Calculated properties

AlCo$_3$Fe$_5$Nb$_3$ (P3m1); DFT-r2SCAN; calculated energy band gap 0.00 eV
La3SnO6 (Cmc21), 119Sn Mössbauer spectrum; DFT-r2SCAN; Sn isomer shift relative to CaSnO$_3$ or SnO$_2$ 1.83 mm/s; Sn Mössbauer ΔE$_Q$ 0.74 mm/s; electric field gradient V$_{zz}$ at Sn -7.78 ×10²¹ V/m²; quadrupole asymmetry parameter for tin 0.95